Calculated properties

[r2SCAN+rVV10 with HSE06 band edges] hexagonal LiO(10-10) covered by hexagonal AlN(10-10): valence band offset ΔEv (positive if lower in LiO) = 0.12 eV, conduction band offset ΔEc (positive if lower in LiO) = 1.41 eV
[r2SCAN+rVV10 with HSE06 band edges] hexagonal AlN(11-20) covered by tetragonal Ba4As2O(001): valence band offset ΔEv (positive if lower in AlN) = 2.82 eV, conduction band offset ΔEc (positive if lower in AlN) = -1.69 eV
[r2SCAN+rVV10] monoclinic Bi2In4S9(001) covered by zinc-blende BeTe(110): work per unit area to separate the interface into two free surfaces = 0.87 J/m^2, shortest film–substrate distance = 2.04 Å, interfacial dipole = 0.20 eV
[r2SCAN+rVV10 with HSE06 band edges] monolayer ZrS2 on Pt(100) (remark: the sheet didn't stay whole; this method failed a lab check: a barrier's change between two contacts, against spectra): n-SBH = 0.737 eV, p-SBH = 1.249 eV